Simulation summary

CsCl-type ScAl / PBEsol / density of states N(E) averaged over approximately E$_{F}$ ± 0.4 eV: 0.518 states/eV per atom
ZrSnSe$_{4}$ (P2/m, monoclinic) / LDA / bulk modulus: 38 GPa
SnO (Pmn21), neutral O interstitial, under +2.4% of biaxial strain in the (010) plane, 32-atom cell / rVV10 / largest displacement of a host atom: 0.411 angstrom
TiNbO4 (Cmmm), (100) surface, 9.9 Å film / PBE / work function φ: 4.7 eV
ScAuGa (P6$_{3}$mc, hexagonal) / PBE / a: 4.450 angstrom / c: 6.519 angstrom / density ρ: 9.256 g/cm³ / average nearest-neighbour interatomic distance: 2.710 angstrom / closest atom–atom distance: 2.583 angstrom
PtZnO$_{2}$ (P4/nmm, tetragonal) / rev-vdW-DF2 / a: 4.001 angstrom / c: 6.184 angstrom / density ρ: 9.810 g/cm³ / average nearest-neighbour interatomic distance: 2.061 angstrom / average interlayer distance d: 6.184 angstrom
(11-20) Ga$_{3}$AsSb$_{2}$ surface (P3m1, trigonal), thickness t = 4.2 Å / PBEsol / E$_{vac}$ − E$_{VBM}$: 5.0 eV
(110) GeCo surface (Pm-3m, cubic), thickness t = 10.4 Å / PBE / density of states N(E) averaged over approximately E$_{F}$ ± 0.2 eV: 0.609 states/eV per atom / spin polarization near the Fermi level: -6.34 % / largest local spin magnetic moment μ$_{spin}$: 0.767 μB
(10-10) HfN surface (P6$_{3}$/mmc, hexagonal), thickness t = 10.8 Å / PBEsol / density of states N(E) averaged over approximately E$_{F}$ ± 0.2 eV: 0.381 states/eV per atom
Ge$_{5}$Si$_{3}$ (R3m, rhombohedral) / PBEsol / a: 3.943 angstrom / c: 77.19 angstrom
CoC$_{2}$N$_{2}$S$_{2}$ (C2/m, monoclinic), nanosheet, 1-layer slab / rev-vdW-DF2 / net magnetic moment μ: 0.1 Bohr magnetons per atom
MgSn$_{3}$O$_{4}$ (Amm2, orthorhombic) / RPBE+D3 / theoretical band gap: 0.9 eV
Mg$_{2}$SSe (C2/m, monoclinic), neutral missing selenium atom (V$_{\mathrm{Se}}$), 72-atom supercell under -2.4% (11-20) biaxial strain ({110} of the parent cubic lattice), pure-element chemical potentials / PBEsol / formation energy E$_{f}$: 3.6 eV
ZrSe$_{3}$ (P2$_{1}$/m, monoclinic), nanosheet, 1-layer slab / r²SCAN+rVV10 / electron affinity: 5.0 eV
(110) LiPd$_{2}$Sb surface (Fm-3m, cubic), thickness t = 9.0 Å / PBE / average nearest-neighbour interatomic distance: 2.675 angstrom / z$_{max}$ − z$_{min}$ of the slab's atomic positions: 7.050 angstrom / closest atom–atom distance: 2.604 angstrom
W$_{2}$Mo$_{3}$Si$_{3}$ (Ibam, orthorhombic) / r2SCAN / density of states N(E) averaged over approximately E$_{F}$ ± 0.4 eV: 0.552 states/eV per atom
Ti$_{3}$Nb$_{3}$Al$_{2}$C$_{4}$ (P3m1, trigonal), scandium-for-titanium substitution (Sc$_{\mathrm{Ti}}$) (site 2 of 3), 11.1% Sc doping / r2SCAN / a: 3.119 angstrom / c: 18.86 angstrom / doped-site bond distance d$_{avg}$, averaged over the 3 nearest neighbours: 2.231 angstrom / change in average atomic volume: 1.201 %
VSi2, (0001) film, about 10 Å thick, with Nb for the outermost V / LDA (remark: doubtful) / work function φ: 4.0 eV
MnNi$_{2}$Al (Fm-3m, cubic), chromium-for-manganese substitution (Cr$_{\mathrm{Mn}}$), 12.5% Cr doping / PBE / density of states N(E) averaged over approximately E$_{F}$ ± 0.4 eV: 0.721 states/eV per atom / spin polarization near the Fermi level: -23.73 % / total spin magnetic moment of the cell: 31.35 μB / largest local spin magnetic moment μ$_{spin}$: 3.273 μB
MgZnO$_{2}$ (Pmc2$_{1}$, orthorhombic), neutral missing oxygen atom (V$_{\mathrm{O}}$) (site 1 of 2), 32 atoms/cell / HSEsol / theoretical maximum gap around the Fermi energy: 3.174 eV / theoretical HOMO-LUMO gap: 3.174 eV [experiment: Mg0.5Zn0.5O (alloy): band gap 4.5 eV (film, metastable solid solution)]
Sn$_{3}$GeS$_{6}$Se$_{2}$ (P1, triclinic) / r2SCAN / volume per atom: 29 A^3/atom
(100) MoP$_{2}$ surface (C2/m, monoclinic), thickness t = 11.1 Å / LDA / work function φ: 4.9 eV
Zr$_{2}$Ti$_{3}$N$_{5}$ (R-3m, rhombohedral), neutral zirconium-on-titanium antisite defect (Zr$_{\mathrm{Ti}}$) (site 1 of 2), 40-atom host supercell, chemical potentials taken from the elemental phases / PET-MAD-S 1.6 (machine-learned potential) / formation energy E$_{f}$: 0.2 eV
marcasite-type FeSe2 (Pnnm), As substituting for Se, 1 in 16 / MACE-MPA-0 (machine-learned potential) / substitutional energy: 0.1 eV
Zr$_{2}$Ta$_{3}$C$_{5}$ (C2/m, monoclinic) / PBEsol / density of states N(E) averaged over approximately E$_{F}$ ± 0.4 eV: 0.285 states/eV per atom
(11-20) CuInSSe surface (R3m, rhombohedral), thickness t = 6.0 Å / PBE / E$_{surf}$: 0.3 J m⁻²
In2AlSb2As (P3m1), (11-20) surface, 6.6 Å film / HSEsol / E$_{vac}$ − E$_{VBM}$: 5.3 eV
alpha-Ta$_{2}$C (P-3m1, trigonal), nitrogen-for-carbon substitution (N$_{\mathrm{C}}$), substitution level 1/9 / LDA / density of states N(E) averaged over approximately E$_{F}$ ± 0.4 eV: 0.283 states/eV per atom
TaZrSe$_{4}$ (C2/c, monoclinic) / PBE+D3(BJ) / ΔH$_{f}$: -1.0 eV per atom
Ga$_{2}$SeS (C2/m, monoclinic) / HSE06@PBE / theoretical minimum direct band gap: 1.958 eV
Cs$_{4}$GaB$_{3}$Se$_{12}$ (P1, triclinic) / SevenNet-0 (machine-learned potential) / transverse elastic wave velocity in the polycrystal: 0.911 km s⁻¹ / Θ$_{D}$ (elastic): 95.61 K
(001) rutile GeO$_{2}$ surface (P4$_{2}$/mnm, tetragonal), thickness t = 8.7 Å / HSE06@PBE / E$_{vac}$ − E$_{VBM}$: 8.5 eV